Computed values

rocksaline MoMgN2, +3% (10-10) biaxial strain by PBEsol+DMFT => maximum dynamically screened moment of a d shell in the paramagnetic state 0.028 Bohr magnetons, max. d-shell μ_inst 1.657 Bohr magnetons
NiPtCoMn (space group Pmmm) by PBEsol+DMFT => maximum dynamically screened moment of a d shell in the paramagnetic state 3.700 Bohr magnetons, max. d-shell μ_inst 3.839 Bohr magnetons
Al3Cu2Rh (space group Cmmm) by PBEsol+DMFT => maximum dynamically screened moment of a d shell in the paramagnetic state 0.039 Bohr magnetons, max. d-shell μ_inst 1.077 Bohr magnetons, quasiparticle mass enhancement 1.027
ZnRuCs2C6N6 (space group Fm-3m) by PBEsol+DMFT => maximum dynamically screened moment of a d shell in the paramagnetic state 0.000 Bohr magnetons, max. d-shell μ_inst 1.365 Bohr magnetons
YCoF6 (space group R-3) by PBEsol+DMFT => maximum dynamically screened moment of a d shell in the paramagnetic state 3.818 Bohr magnetons, max. d-shell μ_inst 3.839 Bohr magnetons
V2Co3 (space group I4/mmm) by PBEsol+DMFT => maximum dynamically screened moment of a d shell in the paramagnetic state 0.481 Bohr magnetons, max. d-shell μ_inst 1.890 Bohr magnetons, quasiparticle mass enhancement 1.674
RuLu2P (space group Amm2), in the La2RuP lattice by PBEsol+DMFT => maximum dynamically screened moment of a d shell in the paramagnetic state 0.105 Bohr magnetons, max. d-shell μ_inst 1.485 Bohr magnetons, quasiparticle mass enhancement 1.085
V3S2 (space group I4/mmm), at 3 GPa by PBEsol+DMFT => maximum dynamically screened moment of a d shell in the paramagnetic state 0.174 Bohr magnetons, max. d-shell μ_inst 1.837 Bohr magnetons, quasiparticle mass enhancement 1.260
Cu2SiO4 (space group I-42d), +1.6% (001) biaxial strain, out-of-plane dimension fixed by PBEsol+DMFT => maximum dynamically screened moment of a d shell in the paramagnetic state 0.960 Bohr magnetons, max. d-shell μ_inst 0.982 Bohr magnetons
NbAgCo3Ni (space group R3m) by PBEsol+DMFT => maximum dynamically screened moment of a d shell in the paramagnetic state 0.532 Bohr magnetons, max. d-shell μ_inst 1.772 Bohr magnetons, quasiparticle mass enhancement 1.883
Ag3Ti (space group I4/mmm) by PBEsol+DMFT => maximum dynamically screened moment of a d shell in the paramagnetic state 0.800 Bohr magnetons, max. d-shell μ_inst 1.852 Bohr magnetons, quasiparticle mass enhancement 1.671
VAu3Te4 (space group P-43m) by PBEsol+DMFT => maximum dynamically screened moment of a d shell in the paramagnetic state 0.152 Bohr magnetons, max. d-shell μ_inst 1.881 Bohr magnetons